First-principles data

PBE+D3(BJ) run on ZrMoS₄ in P6̄m2, #187 finished: volume = 19.3 Å³/atom
DFT-PBE run on alpha-zinc diphosphide (remark: doubtful: it includes the strain energy of another functional's geometry) finished: formation energy from the elements = -0.29 eV/atom; vs experiment: formation enthalpy -101.7 kJ/mol, or -0.3513 eV/atom (tetragonal, 298 K)